Simulation summary

CsLi2OsBr8 in P-1 | r2SCAN+rVV10 | electric field gradient Vzz at Cs -4.67 ×10²¹ V/m² | EFG asymmetry parameter η at the Cs site 0.13 | Cs NQCC (absolute value) 0.387 MHz | Cs NQR frequency ν_NQR (highest line) 0.083 MHz | electric field gradient Vzz at Li -0.082 ×10²¹ V/m² | EFG asymmetry parameter η at the Li site 0.75
orthorhombic Ti2NiC in Cmcm | r²SCAN | electric field gradient Vzz at Ni -8.73 ×10²¹ V/m² | EFG asymmetry parameter η at the Ni site 0.80 | Ni NQCC (absolute value) 34.2 MHz | Ni NQR frequency ν_NQR (highest line) 18.8 MHz | electric field gradient Vzz at C -1.03 ×10²¹ V/m² | EFG asymmetry parameter η at the C site 0.04
rhombohedral FeNi3 in R-3m | r²SCAN | electric field gradient Vzz at Fe 2.06 ×10²¹ V/m² | EFG asymmetry parameter η at the Fe site 0.00
monoclinic Mg2NiBr6 in C2/m | r2SCAN+U+rVV10 | electric field gradient Vzz at Mg 0.136 ×10²¹ V/m² | EFG asymmetry parameter η at the Mg site 0.52 | Mg NQCC (absolute value) 0.654 MHz | Mg NQR frequency ν_NQR (highest line) 0.187 MHz | electric field gradient Vzz at Ni -0.51 ×10²¹ V/m² | EFG asymmetry parameter η at the Ni site 0.19
rhombohedral Sc6TeO12 in R-3 | r²SCAN | electric field gradient Vzz at Sc -5.31 ×10²¹ V/m² | EFG asymmetry parameter η at the Sc site 0.40 | Sc NQCC (absolute value) 28.2 MHz | Sc NQR frequency ν_NQR (highest line) 5.95 MHz | electric field gradient Vzz at Te 2.24 ×10²¹ V/m² | EFG asymmetry parameter η at the Te site 0.00
YbAgSi in P-62m | r²SCAN | electric field gradient Vzz at Ag 1.72 ×10²¹ V/m² | EFG asymmetry parameter η at the Ag site 0.52
monoclinic RbPbYTe3 in P2_1/m | r2SCAN+rVV10 | electric field gradient Vzz at Rb -2.60 ×10²¹ V/m² | EFG asymmetry parameter η at the Rb site 0.93 | Rb NQCC (absolute value) 8.38 MHz | Rb NQR frequency ν_NQR (highest line) 4.76 MHz | electric field gradient Vzz at Pb -8.70 ×10²¹ V/m² | EFG asymmetry parameter η at the Pb site 0.95
hexagonal MoMnP in P-62m | r²SCAN | electric field gradient Vzz at Mo -6.76 ×10²¹ V/m² | EFG asymmetry parameter η at the Mo site 0.88 | Mo NQCC (absolute value) 3.60 MHz | Mo NQR frequency ν_NQR (highest line) 0.969 MHz | electric field gradient Vzz at Mn 2.51 ×10²¹ V/m² | EFG asymmetry parameter η at the Mn site 0.33